DFT results

Compound	Theory	Remark	Result
4H-SiC with an amorphous Hf0.9Si0.1O2 overlayer	r2SCAN meta-GGA	a learned potential made the glass	dielectric layer mass density 8.129 g cm⁻³; ε_inf (insulator) 3.819
zinc oxide (000-1)–AuGa2 interface	r2SCAN with HSE06 band edges	this method failed its lab check	Schottky barrier to the conduction band -0.12 eV; Schottky barrier to the valence band 2.62 eV
P3121 germanium dioxide (10-10)/Cmce LaOS(110) interface	r2SCAN+rVV10 with HSE06 band edges	-	valence band lineup (GeO2 measured from LaOS) -4.72 eV; conduction band lineup (GeO2 measured from LaOS) -1.80 eV
Mo3W/amorphous hafnium oxide interface	r2SCAN meta-GGA	a learned potential made the glass; this method failed a lab check: effective work function on HfO₂	EWF 3.873 eV
Fd-3m silicon(100)/Cmce Bi2TeO6(010) interface	r2SCAN+rVV10 with HSE06 band edges	-	valence band lineup (Si measured from Bi2TeO6) 1.57 eV; conduction band lineup (Si measured from Bi2TeO6) -0.28 eV
Fm-3m Co2MnSi(110) on P4mm BaTiO3(110)	r2SCAN+rVV10 with HSE06 band edges	this method failed a lab check: a barrier's change between two metals on one substrate	Schottky barrier to the conduction band 0.08 eV; Schottky barrier to the valence band 3.21 eV
1L-Bi2Se3 in contact with cobalt disilicide (110)	r2SCAN+rVV10	the sheet didn't stay whole	rigid work of separation 1.561 J/m²; out-of-plane spacing between the 2D layer and the electrode 2.263 Å; work function Φ of the contact 4.989 eV; sheet-induced vacuum level shift 0.003 eV
P-3m1 GST(0001)/I41/amd terbium arsenate (100) interface	r2SCAN+rVV10 with HSE06 band edges	4f levels left out	valence band lineup (Ge2Sb2Te5 measured from TbAsO4) 4.26 eV; conduction band lineup (Ge2Sb2Te5 measured from TbAsO4) -1.41 eV
O-terminated diamond(110)–TiNi2Ga interface	r2SCAN meta-GGA	-	specific interfacial energy -2.26 J/m²
Pt(111) on CaWO4(112) (scheelite structure)	r2SCAN+rVV10 with HSE06 band edges	-	Schottky barrier to the conduction band 2.37 eV
P-4m2 Ga2AsP(112) [zincblende (110)]/P-4m2 InGaP2(100) [zincblende (110)] interface, lattice match 4	r2SCAN+rVV10 with dielectric-dependent hybrid r2SCAN band edges	not checked against measurements	valence band lineup (Ga2AsP measured from InGaP2) 0.16 eV; conduction band lineup (Ga2AsP measured from InGaP2) 0.11 eV
crystalline V3WN4/amorphous zirconia interface, interfacial oxygen 7 nm⁻²	r2SCAN meta-GGA	a learned potential made the glass; this method failed its lab check	EWF 5.095 eV
F-43m gallium arsenide (100)/F-43m beryllium telluride (100) interface, lattice match 2	r2SCAN+rVV10 with dielectric-dependent hybrid r2SCAN band edges	this method missed its lab check	conduction band lineup (GaAs measured from BeTe) -1.32 eV
P-3m1 hafnium disulfide (0001)/P212121 barium metasilicate (001) interface	r2SCAN+rVV10 with HSE06 band edges	-	valence band lineup (HfS2 measured from BaSiO3) -0.13 eV; conduction band lineup (HfS2 measured from BaSiO3) -4.75 eV
yttrium scandate/strontium stannate heterostructure, (001) orientation, at the in-plane lattice constant of YScO3	a dielectric-dependent hybrid + SOC	this method failed a lab check: barrier for electrons	conduction band lineup (SrSnO3 measured from YScO3) -3.032 eV
amorphous Sc0.7Zr0.3O1.65 on Si	r2SCAN with hybrid band edges	a learned potential made the glass; this method failed its lab check	conduction band offset (CBO, Sc0.7Zr0.3O1.65 relative to Si) 1.398 eV; valence band offset (VBO, hole barrier) 3.311 eV